DFT results

At the transition-state theory on rev-vdW-DF2//r2SCAN+rVV10 level, the reaction C6H11O* + H2 → C6H12O + H* at a full inhibitor layer of 3-hexyne (bound by hexyne + H* → C6H11*; 2.8 per nm²) on Cu2O(100) with 5.6 bridging OH/nm² (model of native copper oxide) (1.43 nm² cell, gas at 10 Pa) (remark: r2SCAN+rVV10 missed its lab check on layers' densities and losses; an unconfirmed saddle; with estimated vibrations) shows an Arrhenius Ea of the reaction from the adsorbed state at 250 °C of 0.97 eV, a log10 of the rate constant from the adsorbed state in s⁻¹ at 250 °C of 2.5, a lg(k_rev/s⁻¹), T = 250 °C of 13.0 and a log10 of the reaction probability at 250 °C of -10.9.

At the ωB97M-V//ωB97X-D3(BJ) level, gaseous C(OH)2 (name: dihydroxocarbon) (remark: not checked against measurements) shows an IP_vert of 9.86 eV, an IE_ad of 9.04 eV, an EA_ad (anion is a loosely bound fragment complex) of 1.41 eV and a VDE of the anion (dissociated into weakly bound fragments) of 1.27 eV.

According to r2SCAN with HSE06 band edges, Ti on Hf's site in HfZrO4 in Cmmm (remark: less sure for a partly filled d or f shell; the carriers may be the host's own; a charge may not be stable; the host's gap may be too narrow; this method missed its lab check) has a (2−/−) defect level above the top of the valence band of 4.89 eV and a (2−/−) defect level below the bottom of the conduction band of 0.41 eV.

According to HSE06 (relaxed in HSE06) + transition-state theory with r2SCAN prefactors, hydrogen interstitial (H_i) in amorphous Ga-Zn oxide with Ga:Zn = 2:1 (mean over sites) (remark: a learned potential made the glass; not checked against measurements) has an order of magnitude (log10) of the per-second rate at which the proton moves to another O by its lowest-barrier hop at 100 °C, charge state +1 of 4.7, an order of magnitude (log10) of the per-second rate at which the proton moves to another O by its lowest-barrier hop at 250 °C, charge state +1 of 7.1 and an order of magnitude (log10) of the per-second rate at which the proton moves to another O by its lowest-barrier hop at 400 °C, charge state +1 of 8.4.

At the r2SCAN ΔSCF level, the P_Ge-H_i complex in zinc-blende Si0.5Ge0.5 (an ordered alloy, charge 0, atom: Si with 1 P at 2.31 Å and 3 Ge at 2.40 to 2.42 Å, 2.3 Å from the defect) (remark: such values missed their lab check; one k-point can split like atoms by about 0.3 eV; the frozen core may make Si's shifts 10 to 20% too large) shows a Si 2p core-level shift relative to the perfect crystal of 0.39 eV, a Si 2p initial-state CLS vs. defect-free bulk of 0.37 eV and a final-state contribution to the Si 2p core-level shift relative to the perfect crystal of 0.02 eV.

According to ωB97M-V//ωB97X-D3(BJ), gaseous BHMe (name: hydrido(methyl)boron) has an IE_ad of 6.84 eV.

At the RPBE//rev-vdW-DF2 level, AlHF adsorbed on Ru(0001) (remark: the same calculation in rev-vdW-DF2 missed its lab check) shows a formation energy with respect to solid Al and gas-phase HF of -2.90 eV.

According to HSE06, O on an outer site of N in free-standing monolayer WSi2N4 (remark: one charge is never the lowest in HSE06 (negative U); such values missed their lab check) has a (0/+) defect level above the top of the valence band of 2.11 eV, a (0/+) defect level below the bottom of the conduction band of 0.52 eV, a charge-state transition energy E(+1/0) on the absolute vacuum scale of -3.37 eV, a (−/0) defect level above the top of the valence band of 1.83 eV, a (−/0) defect level below the bottom of the conduction band of 0.81 eV and a charge-state transition energy E(0/-1) on the absolute vacuum scale of -3.65 eV.